{"formula": "rock salt ScC", "xc": "r2SCAN", "net magnetization [μB/atom]": 0.00}
{"formula": "cerium manganese ruthenium oxide CeMn3Ru4O12", "sg": "Im-3, cubic", "xc": "r²SCAN+U", "net magnetization [μB/atom]": 0.45}
{"formula": "Mn2Fe2AlB4", "sg": "Immm", "xc": "r2SCAN", "net magnetization [μB/atom]": 0.77}
{"formula": "Li4Fe3F12", "sg": "R-3", "xc": "r²SCAN+U", "remark": "the magnetic order is undecided", "net magnetization [μB/atom]": 0.00}
{"formula": "neptunium fluoride Np2F9", "sg": "P422, tetragonal", "xc": "r2SCAN", "net magnetization [μB/atom]": 0.45}
{"formula": "Ca2HgTeO6", "sg": "P2_1/c, monoclinic", "xc": "r2SCAN", "net magnetization [μB/atom]": 0.00}
{"formula": "CsTlSnTe3", "sg": "Cmcm", "xc": "r²SCAN+rVV10", "net magnetization [μB/atom]": 0.00}
{"formula": "intermetallic ZrTl", "sg": "I4/mcm, tetragonal", "xc": "r2SCAN", "net magnetization [μB/atom]": 0.00}
{"formula": "ZrNiCuAl", "sg": "F-43m", "xc": "r²SCAN+rVV10", "net magnetization [μB/atom]": 0.00}
{"formula": "Cs2YIO6", "sg": "Fm-3m", "xc": "PBE", "net magnetization [μB/atom]": 0.00}
{"formula": "rubidium iron chloride Rb2FeCl4", "sg": "I4/mmm, tetragonal", "xc": "r²SCAN+U", "net magnetization [μB/atom]": 0.00}
{"formula": "silver indium selenide AgInSe2", "sg": "R-3m, rhombohedral", "xc": "HSE06", "net magnetization [μB/atom]": 0.00}
{"formula": "titanium palladium aluminum silicide Ti3Pd3AlSi2", "sg": "P-62m, hexagonal", "xc": "r2SCAN", "net magnetization [μB/atom]": 0.00}
{"formula": "cesium manganese vanadium oxide Cs4Mn3V4O15", "sg": "R-3, rhombohedral", "xc": "r²SCAN+U", "net magnetization [μB/atom]": 0.00}
{"formula": "ZrPtP", "sg": "P-6m2", "xc": "r2SCAN", "net magnetization [μB/atom]": 0.00}
{"formula": "rubidium actinium selenide Rb2AcSe2", "sg": "R-3m, rhombohedral", "xc": "r²SCAN+rVV10", "net magnetization [μB/atom]": 0.00}